Simulation summary

## (110) Co₅Rh₁₆Ge₇ surface (P4/mmm), slab: large
r2SCAN meta-GGA results
ΔE_N* (r2SCAN): -0.30 eV
ΔE_O* (r2SCAN): 0.18 eV
E_ads(N) − E_ads(O) (r2SCAN): -0.48 eV

## Zr2CuN (P63/mmc)
r2SCAN meta-GGA results
enthalpy of formation: -0.9 eV per atom

## Co₉Ru₉InGaAl₁₆ (Pmmm)
r2SCAN meta-GGA results
computed electronic band gap: 0.0 eV

## Al₂SbAs (Pmm2), point defect Hᵢ
a hydrogen-like model (on r²SCAN+rVV10's band mass) results
remark: a hydrogen-like estimate
energy of the defect's acceptor level (E_VBM = 0): 0.03 eV
energy separation between the deepest defect level and the nearest band edge: 0.03 eV

## Pt₇Al (Fm-3m)
r2SCAN meta-GGA results
modulus of rigidity: 67 GPa
Young's modulus: 185 GPa

## Ni3GaSb (P-6m2)
r²SCAN+rVV10 results
computed electronic band gap: 0.0 eV

## Li₅Nb₈O₁₆ (P-3m1)
r2SCAN meta-GGA results
⟨γ⟩_Wulff: 0.56 J/m²
fraction of the Wulff shape covered by the predominant {hkl} family: 68 %
equilibrium crystal shape (ECS) flatness: 5.22
elongation of the Wulff shape: 1
ECS sphericity: 0.61
formation energy of a 5-nanometer particle: -2.500 eV per atom

## Nb₂GaSi₃ (C2)
r2SCAN meta-GGA results
volume per atom: 15 Å³ per atom